Calculated properties

When AlSiO3 (P-31m) is calculated with r2SCAN, the electronic part of the relative permittivity at the r²SCAN level is 2.95.

When Zn3V2O8 (Cmce) is calculated with r2SCAN, the electronic part of the relative permittivity at the r²SCAN level is 4.59.

When AlGaTe3 (Cc) is calculated with r2SCAN, the electronic part of the relative permittivity at the r²SCAN level is 8.36.

We ran r2SCAN on chalcopyrite AlCuTe2 and found that its electronic part of the relative permittivity at the r²SCAN level is 8.58.